DFT results

crystal	symmetry	case	theory	remark	result
indium zinc oxide (amorphous, 1 In per 5 Zn)	-	O atom (bonded to 4 Zn; 2.98 Å from the defect) (the higher in coupling of 2 such) at interstitial H (charge -1; as a hydroxyl; nearest metals Zn at 2.3 Å, Zn at 2.5 Å, Zn at 2.5 Å, Zn at 2.5 Å and In at 2.8 Å)	r²SCAN	such values missed their lab check; a learned potential made the glass; it may ionize in a larger cell; metals trap two of the electrons, and in HSE06 such forms are almost never as stable as charge +1; includes a lasting rearrangement of the glass	¹⁷O NMR quadrupolar coupling parameter C_Q 2.03 MHz; electric field gradient asymmetry parameter 0.89
decomposition of SiH$_{2}$F$_{2}$* into SiH$_{2}$F* and F* over Ni/Si-terminated NiSi(010) (lattice constants ordered b < a < c)	-	-	harmonic transition-state theory on rev-vdW-DF2	this method missed its lab check on barriers	200 °C forward rate constant, log10(k/s⁻¹) 5.1; 300 °C forward rate constant, log10(k/s⁻¹) 6.5; 400 °C forward rate constant, log10(k/s⁻¹) 7.4; log10 γ at 300 °C, γ = reaction probability per gas-surface collision -3.3
baddeleyite-type hafnium(IV) oxide	-	$\mathrm{F_{O}}$-$\mathrm{La_{Hf}}$ complex, charge +1, spin 1/2, on the O site with 3 Hf at a mean 2.08 Å, about C1 symmetry, nucleus: Hf with 7 O at 2.01 to 2.32 Å, 2.11 Å from the atom with the most spin	HSE	the isotropic part lacks core polarization	Hf-177 isotropic HFCC -24.5 MHz; ¹⁷⁷Hf dipolar HFC A$_{dip}$ (A∥ = A$_{iso}$ + 2A_dip) 1.19 MHz
C$_{2}$H$_{5}$ adlayer on the Al-terminated NiAl(100) surface	-	simulation cell of 1.0 nm² in the surface plane	rev-vdW-DF2	not checked against measurements	average formation energy per adsorbate with respect to CH$_{4}$ and H$_{2}$ gases, 8.0 adsorbates/nm² 0.92 eV; average formation energy per adsorbate with respect to CH$_{4}$ and H$_{2}$ gases, 9.0 adsorbates/nm² 1.07 eV
2H-WS2 (P63/mmc) with V on 3.12% of the W sites (5.7×10²⁰ cm⁻³)	-	bulk layered crystal, periodic array of neutral dopants, at the undoped r2SCAN+rVV10 lattice, no spin-orbit coupling	LAK on r2SCAN+rVV10 geometries	not checked against measurements	ratio of free-hole concentration to dopant concentration 1
zinc-blende GaP	F-43m	Te on P's site next to a vacancy of Ga, charge -1, spin 1/2, about Cs symmetry, nucleus: Te with 3 Ga at 2.60 to 2.63 Å, part of the defect, 3.59 Å from the atom with the most spin	PBEsol on HSE06 geometries	rough, as it's sensitive to the k-mesh; the isotropic part lacks core polarization; in a test radical the isotropic part was over 25% off the all-electron value	isotropic ¹²⁵Te hyperfine coupling a 11.3 MHz; anisotropic ¹²⁵Te hyperfine constant b (A∥ = a + 2b) -14.8 MHz
Si	Fd-3m	Ta on Si's site at the perfect screw dislocation, Burgers vector 1/2⟨110⟩, line along ⟨110⟩, core structure: glide set, reconstructed with a double period, one defect per 15.4 Å of line	HSE06 on r2SCAN geometries	the same calculation in r2SCAN missed its lab check	defect–dislocation binding energy at E$_{F}$ = E$_{V}$ + 0.22 eV, positive for attraction 1.56 eV; defect–dislocation binding energy at E$_{F}$ = E$_{V}$ + 0.95 eV, positive for attraction 1.60 eV
indium gallium oxide (amorphous, 1 In per 5 Ga)	-	O atom (bonded to 3 Ga; 2.64 Å from the defect) at an O vacancy (charge +2; the missing O was bonded to 4 Ga; nearest metals Ga at 2.1 Å, Ga at 2.3 Å, Ga at 2.4 Å, Ga at 2.7 Å and Ga at 3.1 Å)	r²SCAN	such values missed their lab check; a learned potential made the glass; includes a lasting rearrangement of the glass	¹⁷O NMR quadrupolar coupling parameter C_Q 6.53 MHz; electric field gradient asymmetry parameter 0.27
gallium zinc oxide (amorphous, 5 Ga per 1 Zn)	-	O atom (neighbours Ga at 1.82 Å (which has 4 O), Ga at 1.90 Å (3 O), Zn at 1.98 Å (4 O); 2.97 Å from the defect) at an O vacancy with one H 2.1 Å away (charge -1; as H on metal; the missing O was bonded to 3 Ga; the metals nearest to the vacant site are Ga at 1.5 Å, Ga at 1.6 Å, Ga at 2.1 Å, Ga at 3.2 Å and Zn at 3.3 Å)	r²SCAN	such values missed their lab check; a learned potential made the glass; metals trap two of the electrons	¹⁷O NMR quadrupolar coupling parameter C_Q 5.23 MHz; electric field gradient asymmetry parameter 0.32
1T-HfS2	P-3m1	Ti on Hf's site	r2SCAN+rVV10 with HSE06 band edges	less sure for a partly filled d or f shell; this method missed its lab check	(0/−) CTL above the VBM 1.54 eV; (0/−) CTL below the CBM 0.31 eV
wurtzite aluminium nitride	#186	$\mathrm{Hf_{Al}}$-$\mathrm{Si_{Al}}$ complex, charge 0, atom: Si with 4 N at 1.82 to 2.10 Å, part of the defect	PBEsol ΔSCF on r2SCAN geometries	such values missed their lab check; the frozen core may make Si's shifts 10 to 20% too large	Si 2p XPS chemical shift vs. Si on the Al site (q = +1) -1.70 eV
an adlayer of atomic N on Si/Ti-terminated Ti5Si3(0001)	-	1.44 nm² cell	RPBE//rev-vdW-DF2	not checked against measurements	mean energy of formation per adsorbate from N$_{2}$(g) at 2.1 per nm² -3.49 eV; mean energy of formation per adsorbate from N$_{2}$(g) at 4.2 per nm² -2.39 eV
vacant O site near the junction of HfO$_{2}$ with the (001) surface of Si	-	2.7 Å into the amorphous HfO2 from interface 1, the upper (001) face of Si against HfO2, total charge 0, reaction: the O vacancy + H2 → 2 H on its cations	r2SCAN+rVV10	one path at one site in one model; the start was held apart, and is no minimum; the H2 is bound to the site; not checked against measurements	formation energy of the initial state from the neutral site and gas-phase H$_{2}$ 0.47 eV
dissociation of adsorbed CH$_{3}$CH(CH$_{3}$)OH into adsorbed CH$_{3}$CH(CH$_{2}$)OH and H on CO-precovered Mo(110) (10.7 CO per nm²)	-	simulation cell of 1.12 nm² in the surface plane	RPBE//rev-vdW-DF2	-	transition-state energy relative to the gas-phase reactant 3.10 eV
α-quartz SiO$_{2}$(10$\bar{1}$0) with 7.6 × 10¹⁴ vicinal silanols cm⁻²	-	etch step (*O)SiF3 + H2O(g) → *OH + SiF3(OH)(g) (H2O breaking the last Si-O back bond; once the site has reacted with 2 HF), periodic slab with a lateral area of 1.31 nm²	r2SCAN+rVV10	-	ZPE correction to E$_{a}$ (adsorbed state → TS) -0.10 eV; ZPE correction to E$_{TS}$ (referenced to the separated reactants) 0.02 eV; ΔZPE for reactant adsorption 0.11 eV; zero-point energy correction to the reaction energy from separated reactants to separated products 0.04 eV
In-Ga-Zn oxide (amorphous, 3:1:1 metal atomic ratio)	-	In atom (bonded to 6 O; 3.90 Å from the defect) at interstitial H (charge -1; as a hydroxyl; nearest metals Ga at 2.4 Å, Zn at 2.5 Å, In at 2.6 Å, In at 2.8 Å and In at 2.9 Å)	HSE06 on r2SCAN geometries	such values missed their lab check, which had only other elements; a learned potential made the glass; it may ionize in a larger cell; metals trap two of the electrons, and in HSE06 such forms are almost never as stable as charge +1; includes a lasting rearrangement of the glass	C_Q(¹¹⁵In) 141 MHz
magnesium aluminium oxide spinel	#227	$\mathrm{Au_{i}}$ defect	DD-RSH-CAM	a lower state may be missing; this method missed its lab check on levels	ZPL energy for electron capture by the +2 charge state 6.29 eV; relaxation energy E$_{rel}$ (electron capture, initial charge +2) 1.25 eV; average phonon energy for electron capture in charge state +2 80 meV; classical NMP barrier (e⁻ capture, initial charge state +2) 5.08 eV; PL peak position for radiative electron capture by the +2 charge state 5.04 eV; spectral width of the emission at room temperature (e⁻ capture, initial q = +2) 0.78 eV
monoclinic HfO2(001) between Ti3AlC(001) electrodes	-	Mg on Hf's site (2.9 Å into the monoclinic HfO2(001) from the electrode's outer plane; nearest its centre are Mg at 0.0 Å, O at 1.9 Å and O at 2.0 Å) in a stack	PBEsol on r2SCAN geometries	atoms' shifts narrowly missed their lab check; one small model of the interface; the stack's own moments are left out	O 1s ΔBE due to the defect (initial state, single atom, r = 1.9 Å from the defect centre) -0.54 eV; defect-induced ΔE$_{B}$(O 1s) (initial state, one atom 2.0 Å from the defect center, lower of 2 distinct values there) -0.57 eV; mean defect-induced chemical shift of the oxygen 1s binding energy (initial state, 2 atoms, higher-valued of 2 environments at 2.0 Å from the defect centre) -0.41 eV; O 1s ΔBE due to the defect (initial state, single atom, r = 2.7 Å from the defect centre) -0.65 eV; O 1s ΔBE due to the defect (initial state, single atom, r = 2.8 Å from the defect centre) -0.45 eV; Hf 4f ΔBE due to the defect (initial state, single atom, r = 3.1 Å from the defect centre) -0.13 eV
second intermediate in the aqueous cleavage of the Si-O bond of Si(OH)F2-OH by HF with HCl	-	3 further explicit waters, etchant at 1 mol/L, its parts already together, associative path; at this point: adduct	B3LYP-D4/C-PCM	-	d(Si–O) for the bond to the leaving group 1.846 Å
rutile SnO2	P42/mnm	Al on Sn's site next to Sb on Sn's site, charge +1, spin 1/2, about C1 symmetry, nucleus: O with 1 Al at 2.12 Å and 2 Sn at 2.22 Å, with the most spin	r2SCAN on HSE06 geometries	-	nuclear quadrupole coupling constant of ¹⁷O -9.03 MHz; net spin within the atom's Voronoi cell 0.707 electrons
tantalum trialuminide (TaAl$_{3}$)	#139	D022 structure, uniaxial tension along [001] at a constant hydrostatic pressure of 8 GPa, all other stress components relaxed, stress and strain measured from the hydrostatic state	r²SCAN	past the first instability in r2SCAN	transverse strain perpendicular to the loading direction and to [100] at 17.5% tensile strain -1.8 %; transverse strain perpendicular to the loading direction and to [100] at 20% tensile strain -2.0 %; transverse strain perpendicular to the loading direction and to [100] at 22.5% tensile strain -2.2 %; transverse strain perpendicular to the loading direction and to [100] at 25% tensile strain -2.3 %; transverse strain perpendicular to the loading direction and to [100] at 27.5% tensile strain -2.5 %; transverse strain perpendicular to the loading direction and to [100] at 30% tensile strain -2.6 %
In-Ga-Zn oxide (amorphous, 3:1:2 metal atomic ratio)	-	In atom (with a share of the trapped electrons; neighbours O at 2.06, 2.09 and 2.15 Å; nearest metal In at 2.92 Å; 1.46 Å from the defect) at an O vacancy (charge 0; the missing O was bonded to 3 In and 1 Ga; nearest metals In at 1.5 Å, Ga at 1.8 Å, In at 2.3 Å, In at 2.4 Å and Zn at 3.0 Å)	HSE06 ΔSCF on r2SCAN geometries	not checked against measurements; a learned potential made the glass; it may ionize in a larger cell	In 3d XPS binding energy shift vs. the mean over In atoms in the defect-free film -0.25 eV
clean m-WO$_{3}$(001)	-	etch step Br2(g) → Br (on 1 O) + Br (on 1 W) (Br2 breaking its Br-Br bond), lateral cell area of 1.08 nm²	r2SCAN+rVV10	not checked against measurements	E$_{ads}$ before reaction (negative = bound) -0.60 eV; reaction energy referenced to the separated reactants 0.61 eV
ordered Mg$_{0.75}$Cd$_{0.25}$Te	#215	$\mathrm{Ga_{Cd}}$ defect, alloy with an ordered atomic arrangement	HSE	-	distance between Ga and its nearest neighbor Te in the +1 charge state 2.65 Å; distance of the Ga atom from the lattice site, charge +1 0.01 Å
reaction Ru(dmbd)(CO)3* → Ru(dmbd)(CO)2* + CO* on Ru(0001) precovered with 7.5 CO per nm²	-	1.59 nm² cell, dmbd: 2,3-dimethylbutadiene	harmonic transition-state theory on rev-vdW-DF2	this method missed its lab check on clean surfaces' barriers; may be too fast, as any rise to the separated fragments isn't counted	200 °C forward rate constant, log10(k/s⁻¹) 11.0; 300 °C forward rate constant, log10(k/s⁻¹) 11.4; 400 °C forward rate constant, log10(k/s⁻¹) 11.6; decadic logarithm of the reactive sticking coefficient at 300 °C in the absence of blocking by the layer 0.0
(001) surface of hydroxylated monoclinic ZrO$_{2}$, 7.5 bridging OH groups per nm², following adsorption of 3.7 HF per nm²	-	lateral cell area of 1.07 nm²	r2SCAN+rVV10	-	mean Bader charge before modification of surface Zr bonded to 1 F of the added atoms 2.65 e; average Bader charge on surface Zr atoms with 1 added F, after surface modification 2.73 e; mean Zr–O back-bond length before modification, for back bonds that stay intact, surface Zr bonded to 1 of the added F 2.110 Å; ⟨d(Zr–O)⟩ of the intact back bonds after modification for surface Zr bonded to 1 of the added F atoms 2.171 Å
substitutional Cl at the O site in a-InGaZnO with In:Ga:Zn = 2:1:2	-	-	r²SCAN	a learned potential made the glass; not checked against measurements; some of the neutral vacancies are shallow in r2SCAN, and may ionise in a larger cell	standard deviation over sites of the Fermi level, counted upwards from the conduction band minimum, at which the ion takes two electrons and parts into a neutral O vacancy and a distant ion (charge +1) 0.27 eV
indium gallium oxide (amorphous, 1 In per 1 Ga)	-	O atom (bonded to 2 In and 1 Ga at 1.85 to 2.26 Å), defect-free, melt-quenched sample 8	HSE06 on r2SCAN geometries	such values missed their lab check; a learned potential made the glass; the sign means little, as η is near 1	¹⁷O NMR quadrupolar coupling parameter C_Q 2.87 MHz
wolfram (W)	#229	random substitution of tungsten by germanium, 6.0 defects per 100 lattice sites, static lattice, directionally averaged	LDA + Kubo-Greenwood on PBEsol geometries	spin-orbit coupling, which is left out, would probably raise it	residual resistivity ρ$_{0}$ 61.8 μΩ·cm; ρ$_{res}$/c (c = defect concentration) 10 μΩ cm per % of sites
a single Al adatom on Ag(111) under 1.5% of biaxial compression	-	-	GGA-PBEsol	not checked against measurements	activation energy for adatom hopping along the easiest direction 0.071 eV
amorphous form of Ga$_{2}$O$_{3}$	-	O atom (bonded to 3 Ga at 1.87 to 1.88 Å), defect-free, melt-quenched sample 5	HSE06 on r2SCAN geometries	such values missed their lab check; a learned potential made the glass	¹⁷O NMR quadrupolar coupling parameter C_Q 4.80 MHz
amorphous form of In$_{2}$O$_{3}$	-	O atom (of those within 4 Å) whose 1s level changes most at an O vacancy (charge +2)	r2SCAN with a full core hole	such values missed their lab check; a learned potential made the glass; some sites aren't minima in HSE06; some sites include a lasting rearrangement of the glass	average shift in the center of gravity of the O K-edge absorption spectrum relative to the same atom without the defect (29 sites) -0.05 eV; shift in the centre of gravity of the O K-edge absorption with respect to the same atom in the absence of the defect, minimum across 29 sites -0.52 eV; shift in the centre of gravity of the O K-edge absorption with respect to the same atom in the absence of the defect, maximum across 29 sites 0.34 eV; standard deviation (1σ) of the O K-edge absorption centroid shift over 29 sites 0.23 eV; shift of the O K-edge absorption centroid relative to the same atom without the defect, mean over the 17 sites bonded to 3 In -0.02 eV; shift of the O K-edge absorption centroid relative to the same atom without the defect, mean over the 11 sites bonded to 4 In -0.08 eV